| Crystal | Symmetry | System | Functional | Remark | Result |
|---|---|---|---|---|---|
| Fe2Hf2Zn | P4/mbm | neutral vacancy on the zinc sublattice, 30-atom cell, from the pure elements | N12 | doubtful: it includes the strain energy of another functional's geometry | E_form 3.1 eV |
| BaO3Ti(010) surface | C2/c | 10.8 Å film | PBEsol | - | valence band maximum below the vacuum level 5.6 eV |